formula; symmetry; method; formation energy [eV atom⁻¹]; experiment
LaMgSnI; P-3m1; PBE; -0.88; -
S8O; P-1; rev-vdW-DF2; -0.12; -
KSn2Cl5; I4/mcm; r2SCAN; -1.44; -
MnVO3F; Cc; r2SCAN+U; -2.44; -
alpha-SnSe; Pnma; r2SCAN; -0.43; formation enthalpy -86.4 kJ/mol
Ni2BH; I4/mcm; r2SCAN; -0.10; -
NaZnP; P63/mmc; PBE; -0.45; -
Sr2MgUO6; C2/m; r2SCAN; -3.30; -
Fe2Ni3Pd3; R-3m; r2SCAN; -0.07; -
HgBeCrF4; P4/n; r2SCAN+U; -2.62; -
FeCo2Ir; Fm-3m; r2SCAN; -0.06; -
CaBiO2I; I4mm; r2SCAN; -1.99; -